Calculated properties

When I4/mmm Ba2ZrS4(001) on P63mc AlN(10-10) is calculated with r2SCAN+rVV10 with HSE06 band edges, the VBO (Ba₂ZrS₄ relative to AlN) is 0.209 eV and the CBO (Ba₂ZrS₄ relative to AlN) is -4.07 eV.

We ran r2SCAN+rVV10 with HSE06 band edges on I4/mmm Ca2ZnN2(001) on Cmcm CaSO4(010) and found that its VBO (Ca₂ZnN₂ relative to CaSO₄) is 5.53 eV and its CBO (Ca₂ZnN₂ relative to CaSO₄) is -1.09 eV.

We ran r2SCAN+rVV10 with HSE06 band edges on RbLuSe₂ (112̄0) [R3̄m]/Mg₃BN₃ (101̄0) [P6₃/mmc], fit 2 and found that its VBO (RbLuSe₂ relative to Mg₃BN₃) is 0.196 eV and its CBO (RbLuSe₂ relative to Mg₃BN₃) is 0.272 eV.

When RbSmO₂ (0001) [R3̄m]/MoTe₂ (0001) [P6₃/mmc] is calculated with r2SCAN+rVV10 with HSE06 band edges (remark: 4f levels left out), the VBO (RbSmO₂ relative to MoTe₂) is 0.297 eV and the CBO (RbSmO₂ relative to MoTe₂) is 3.97 eV.

When Mg₂Si (110) [Fm3̄m]/Cu₃TaSe₄ (110) [P4̄3m] is calculated with r2SCAN+rVV10 with HSE06 band edges, the VBO (Mg₂Si relative to Cu₃TaSe₄) is 1.26 eV and the CBO (Mg₂Si relative to Cu₃TaSe₄) is -0.595 eV.

When PtS (101) [P4₂/mmc]/CaF₂ (111) [Fm3̄m] is calculated with r2SCAN+rVV10 with HSE06 band edges, the VBO (PtS relative to CaF₂) is 4.48 eV and the CBO (PtS relative to CaF₂) is -3.44 eV.

When Fm-3m Mg2Si(111) on P63/mmc MoSe2(0001) is calculated with r2SCAN+rVV10 with HSE06 band edges, the VBO (Mg₂Si relative to MoSe₂) is 1.03 eV and the CBO (Mg₂Si relative to MoSe₂) is 0.164 eV.

When Cmc21 Ge2ON2(110) on R-3c IrF3(01-12) is calculated with r2SCAN+rVV10 with HSE06 band edges, the VBO (Ge₂ON₂ relative to IrF₃) is -1.93 eV and the CBO (Ge₂ON₂ relative to IrF₃) is -0.700 eV.

We ran r2SCAN+rVV10 with HSE06 band edges on CdSe (110) [F4̄3m]/CuCl (110) [F4̄3m] and found that its VBO (CdSe relative to CuCl) is -0.750 eV and its CBO (CdSe relative to CuCl) is -1.72 eV.

When I4/mmm Pr2O2Te(101) on P-3m1 AgScSe2(0001), fit 2 is calculated with r2SCAN+rVV10 with HSE06 band edges (remark: 4f levels left out), the VBO (Pr₂O₂Te relative to AgScSe₂) is 0.117 eV and the CBO (Pr₂O₂Te relative to AgScSe₂) is 1.01 eV.

We ran r2SCAN+rVV10 with HSE06 band edges on I4/mmm Rb2HgO2(101) on P63/mmc Li3P(0001) and found that its VBO (Rb₂HgO₂ relative to Li₃P) is -2.36 eV and its CBO (Rb₂HgO₂ relative to Li₃P) is -0.253 eV.

When RbCl (110) [Fm3̄m]/Al₂O₃ (011̄2) [R3̄c] is calculated with r2SCAN+rVV10 with HSE06 band edges, the VBO (RbCl relative to Al₂O₃) is -0.0754 eV and the CBO (RbCl relative to Al₂O₃) is -1.98 eV.

We ran r2SCAN+rVV10 with HSE06 band edges on CsAu (110) [Pm3̄m]/TiS₂ (0001) [P3̄m1] and found that its VBO (CsAu relative to TiS₂) is 0.785 eV and its CBO (CsAu relative to TiS₂) is 1.24 eV.

We ran r2SCAN+rVV10 with HSE06 band edges on BiNbO₄ (010) [Pnna]/BeSe (110) [F4̄3m] and found that its VBO (BiNbO₄ relative to BeSe) is 0.124 eV and its CBO (BiNbO₄ relative to BeSe) is 0.929 eV.

When Cu₂MgSiS₄ (110) [Pmn2₁]/Ca₄As₂O (001) [I4/mmm] is calculated with r2SCAN+rVV10 with HSE06 band edges, the VBO (Cu₂MgSiS₄ relative to Ca₄As₂O) is -1.07 eV and the CBO (Cu₂MgSiS₄ relative to Ca₄As₂O) is 0.173 eV.

We ran r2SCAN+rVV10 with HSE06 band edges on InGaP₂ (100) [P4̄m2] [zincblende (110)]/ZnSiAs₂ (110) [I4̄2d] and found that its VBO (InGaP₂ relative to ZnSiAs₂) is -0.231 eV and its CBO (InGaP₂ relative to ZnSiAs₂) is -0.144 eV.